rhombohedral ZnInGaO<sub>4</sub> (indium gallium zinc oxide) (R3m), vacancy on the O sublattice, ordered model, O site with 1 Zn and 3 In neighbors, q = +2, defect density 1e20 cm⁻³, without phonon-carrier scattering
functional: r²SCAN + T-matrix and Boltzmann transport
remark: this method missed its lab check on dopants that give free carriers; the defect's scattering is probably a little low; the real, disordered material conducts heat much less well; a lower structure may have been missed; this charge state may not be the stable one
average phonon-defect scattering rate at 2 THz: 12 ns⁻¹

4H-silicon carbide (P6<sub>3</sub>mc), Al interstitial (Al<sub>i</sub>), 4H polytype, +1 charge state, defect concentration 1×10²⁰ cm⁻³, free-carrier scattering neglected
functional: HSE06 (partly with r²SCAN force constants) + T-matrix and Boltzmann transport
remark: the same calculation in r2SCAN missed its lab check on dopants that give free carriers; the defect's scattering is probably a little low; from a small supercell, whose images affect the defect strongly
average phonon-defect scattering rate at 2 THz: 0.30 ns⁻¹
average phonon-defect scattering rate at 3 THz: 1.8 ns⁻¹
average phonon-defect scattering rate at 4 THz: 8.2 ns⁻¹
average phonon-defect scattering rate at 6 THz: 140 ns⁻¹
average phonon-defect scattering rate at 8 THz: 150 ns⁻¹
average phonon-defect scattering rate at 12 THz: 190 ns⁻¹